compound  symmetry  method  plasma frequency ω_p [eV]  √⟨v_F²⟩ [×10⁵ m/s]  ρλ [×10⁻¹⁶ Ω m²]  current spin polarisation P [%]
K2NaMgF6  Fm-3m  r2SCAN  1.14  0.92  36.4  -100